{"formula": "β-Si₃N₄", "sg": "P6₃/m, No. 176", "case": "C interstitial, M_tot = 0 μ_B at q = +2, M_tot = 1 μ_B at q = +1", "xc": "DD-r2SCAN + one-dimensional multiphonon theory with HSE06 coupling", "remark": "such values missed their lab check badly, and real capture can be far faster", "direct MPE hole capture cross section at room temperature (initial charge +1) [cm²]": 5.6e-19}